At the PBEsol level, CdMg3S2Te2 in Pm (+1.5% biaxial strain in the (001) plane, other dimensions held) (remark: doubtful) shows a mean electronic relative permittivity of 5.604 and a long-wavelength refractive index (mean over directions) of 2.367.
According to r2SCAN+D3(BJ)-ATM, Sr$_3$LaY$_3$O$_9$ in R3 has a mean electronic relative permittivity of 3.697, a long-wavelength refractive index (mean over directions) of 1.923 and a birefringence (extraordinary less ordinary index) of 0.018.
At the PBEsol level, KNbS$_3$ in R-3 (remark: doubtful) shows a mean electronic relative permittivity of 7.985 and a long-wavelength refractive index (mean over directions) of 2.826.
According to r²SCAN, KClF$_6$ in R-3 has a mean electronic relative permittivity of 2.475, a long-wavelength refractive index (mean over directions) of 1.573 and a birefringence (extraordinary less ordinary index) of 0.034.
At the HLE16 level, Y$_3$Se$_2$SF$_3$ in R32 shows a mean electronic relative permittivity of 5.776 and a long-wavelength refractive index (mean over directions) of 2.403.
At the LDA level, K$_3$HCl$_2$ in P-3m1 shows a mean electronic relative permittivity of 2.541, a long-wavelength refractive index (mean over directions) of 1.594 and a birefringence (extraordinary less ordinary index) of -0.004.
According to PBEsol, Ba$_2$AgAuO$_4$ in C2/m (remark: doubtful) has a mean electronic relative permittivity of 7.669 and a long-wavelength refractive index (mean over directions) of 2.769.
According to r2SCAN+D3(BJ), Cs$_3$PS$_3$ in R3m (-1.5% strain applied along the [1-100] axis) has a mean electronic relative permittivity of 3.710 and a long-wavelength refractive index (mean over directions) of 1.926.
According to PBEsol, ScSF in P4/nmm (on the lattice of YSF) (remark: doubtful) has a mean electronic relative permittivity of 8.296 and a long-wavelength refractive index (mean over directions) of 2.880.
According to r²SCAN, NaKInGaF$_6$ in F-43m has a mean electronic relative permittivity of 2.636, a long-wavelength refractive index (mean over directions) of 1.624 and a birefringence (extraordinary less ordinary index) of 0.000.
At the PBEsol level, MgZn$_7$S$_8$ in P3m1 shows a mean electronic relative permittivity of 5.767, a long-wavelength refractive index (mean over directions) of 2.401 and a birefringence (extraordinary less ordinary index) of 0.020.
At the PBEsol level, Mg$_3$Zn$_3$S$_2$Se$_2$Te$_2$ in P1 shows a mean electronic relative permittivity of 6.169 and a long-wavelength refractive index (mean over directions) of 2.484.
According to EV93, Mg$_4$ZnSe$_5$ in I4/m has a mean electronic relative permittivity of 7.036 and a long-wavelength refractive index (mean over directions) of 2.653.
According to LDA, tetragonal BaTiO3 in P4mm (-2.4% biaxial strain in the (110) plane) has a mean electronic relative permittivity of 6.339 and a long-wavelength refractive index (mean over directions) of 2.518. Experimentally, unstrained BaTiO3 (P4mm) has an electronic permittivity of 5.76 (approximate, square of visible refractive index 2.4) and a refractive index of 2.365 (at 546 nm).
At the LDA level, K$_2$TlInO$_4$ in P2/m shows a mean electronic relative permittivity of 4.455 and a long-wavelength refractive index (mean over directions) of 2.111.
At the r²SCAN level, Ga$_2$AlPAs$_2$ in Cm shows a mean electronic relative permittivity of 9.647 and a long-wavelength refractive index (mean over directions) of 3.106.
According to r2SCAN+D3(BJ), MgY$_2$O$_4$ in Fd-3m has a mean electronic relative permittivity of 3.470, a long-wavelength refractive index (mean over directions) of 1.863 and a birefringence (extraordinary less ordinary index) of 0.000.
At the PBEsol level, BeCd$_4$SSe$_4$ in Imm2 (remark: doubtful) shows a mean electronic relative permittivity of 7.400 and a long-wavelength refractive index (mean over directions) of 2.720.
At the PBEsol level, β-TeO$_3$ (+3% strain applied along the [0001] axis) (remark: doubtful) shows a mean electronic relative permittivity of 5.508 and a long-wavelength refractive index (mean over directions) of 2.347.
According to PBEsol, Al$_3$PAsSb in C222 (remark: doubtful) has a mean electronic relative permittivity of 10.18, a mean lattice thermal conductivity at 300 K of 21.78 W/(m K), a mean lattice thermal conductivity at 300 K with a single isotope of each element of 22.03 W/(m K) and a long-wavelength refractive index (mean over directions) of 3.191.
At the r²SCAN level, Zr$_4$Rh$_4$As$_3$P in P-43m shows a mean electronic relative permittivity of 15.22, a long-wavelength refractive index (mean over directions) of 3.902 and a birefringence (extraordinary less ordinary index) of 0.000.
According to LDA+U, BaSrCdMoO$_6$ in F-43m has a mean electronic relative permittivity of 5.041, a long-wavelength refractive index (mean over directions) of 2.245 and a birefringence (extraordinary less ordinary index) of 0.000.
According to PBEsol, GaSc$_4$N$_5$ in I-4 has a mean electronic relative permittivity of 6.658, a long-wavelength refractive index (mean over directions) of 2.580 and a birefringence (extraordinary less ordinary index) of 0.001.
At the PBEsol level, Ga2AlP2N in I-4m2 (remark: doubtful) shows a mean electronic relative permittivity of 10.09 and a long-wavelength refractive index (mean over directions) of 3.176.